{"compound": "Ta-W-Mo compound TaW₂Mo", "space_group": "Immm", "system": "(101) face, outermost layer W, subsurface Ta", "method": "r²SCAN", "work function [eV]": 3.93}